Within r²SCAN, an O atom (bonded to 2 In and 1 Ga at 1.88 to 2.19 Å) in low-density a-InGaZnO4 model with ρ = 4.75 g·cm⁻³ (defect-free, quenched sample 4) (remark: such values missed their lab check; a learned potential made the glass) is found to have a quadrupole coupling C_Q of ¹⁷O of 4.73 MHz and a field-gradient asymmetry η of 0.19.